Crystal	Space group	Case	Theory	Surface energy [J/m²]
trigonal ordered Mg0.5Cd0.5S0.75Te0.25 (11-20)	P3m1	4.2 Å film	r2SCAN meta-GGA	0.35